Task: estimate the r2SCAN-L result for HgZn4TeS4 (P1) (remark: doubtful: it includes the strain energy of another functional's geometry).
Answer: energy of mixing ΔE_mix (reference states: HgZn4S5 and HgZn4Te5, both in space group I-4) 21.77 meV/atom